V₄Rh₄Zn₃In (I4mm)
functional: PET-MAD-S 1.6 (machine-learned potential)
volume: 14.2 Å^3/atom